Simulation summary

barium tin sulfide (BaSn3S4) [Pm]
functional: r²SCAN
net magnetic moment μ: 0.0 μB per atom

matlockite-type CaClF
functional: r²SCAN
net magnetic moment μ: 0.0 μB per atom

intermetallic MgPdBe4 [F-43m]
functional: r²SCAN
net magnetic moment μ: 0.0 μB per atom

intermetallic Cu2Au5 [I4/mmm]
functional: r²SCAN
net magnetic moment μ: 0.0 μB per atom

CoH6C4O6 [P2_1/c]
functional: r2SCAN+U+rVV10
net magnetic moment μ: 0.0 μB per atom

Li4Cr2Si3O10 [C2/c]
functional: r2SCAN+U
net magnetic moment μ: 0.0 μB per atom

barium lanthanum scandium oxide (BaLa2Sc2O7) [P4_2/mnm]
functional: HSE
net magnetic moment μ: 0.0 μB per atom

Cd3SiO5 [P4/nmm]
functional: r²SCAN
net magnetic moment μ: 0.0 μB per atom